{"compound": "GeAs5", "space_group": "C2/m, monoclinic", "method": "HSE06", "remark": "doubtful: the cell and its end members may not have kept one structure", "energy of mixing from Ge and As in the R-3m structure [meV/atom]": -24.06}